First-principles data

Q: What does PBE0-D3(BJ)/SMD//B3LYP-D4 give for the splitting of the Si–N linkage of Si(NH2)(OH)2-NH2 (a molecular model of silicon nitride) by a pair of HF molecules in aqueous media (with 3 extra waters treated explicitly, 1 mol L⁻¹ preassembled etchant, via an associative path other than the lowest path identified) (remark: this method missed its lab check; ωB97M-V's Si-N barriers are far below those from measured etch rates)?
A: The largest free energy barrier at 25 °C measured from the reactants or any preceding minimum is 45.1 kJ/mol.

Q: What does HSE give for Pt_Zn in ordered Mg0.5Zn0.5O (space group No. 26) (ordered alloy) (remark: spin-orbit coupling matters here, and is left out; less sure for a partly filled d or f shell; the host's gap may be too narrow)?
A: The ε(2+/1+) − E_v is 0.95 eV, the E_c − ε(2+/1+) is 2.91 eV, the ε(1+/0) − E_v is 2.46 eV, the E_c − ε(1+/0) is 1.41 eV, the ε(0/1−) − E_v is 3.01 eV and the E_c − ε(0/1−) is 0.86 eV.

Q: What does HSE give for the F_O-Zn_Al associate in sapphire (Al2O3) (charge -1, spin 1/2, about C1 symmetry, nucleus: O with 4 Al at 1.85 to 2.02 Å, 3.1 Å from the atom with the most spin) (remark: this charge is never the stable one)?
A: The ¹⁷O isotropic hyperfine coupling constant is -113 MHz, the electron–nuclear dipolar coupling constant T for ¹⁷O (A∥ = A_iso + 2T) is -6.56 MHz, the eQV_zz/h at the ¹⁷O nucleus is 2.56 MHz, the EFG asymmetry (V_xx − V_yy)/V_zz is 0.34, the spin density integrated over the atom's Voronoi cell is 0.072 electrons and the s-orbital spin population in the atom's PAW sphere is 0.012 electrons.

Task: estimate the r²SCAN result for P substituting for Ru at the Σ5 (210)[001] symmetric tilt grain boundary in CsCl-type RuAl (substituting on the most compressed Ru site, one solute atom per 1.19 nm²) (remark: not checked against measurements).
Answer: solute segregation energy, referenced to a substitutional site in bulk RuAl (negative values favour segregation) 0.07 eV